Simulation summary

Crystal, Space group, System, Functional, Unit cell dimension a [Å], Lattice parameter b [Å], Lattice parameter c [Å], Mean dopant–neighbour distance over the 8 closest atoms [Å], ΔV_atom/V_atom [%]
monoclinic Ir1 Ni2 Pt1 Si4, Pm, "arsenic incorporated on the silicon sublattice (As_Si) (next to 2 Ir, 2 Ni, 2 Pt and 2 Si), 6.25% As doping", r2SCAN, 7.879, 3.477, 7.930, 2.561, 0.882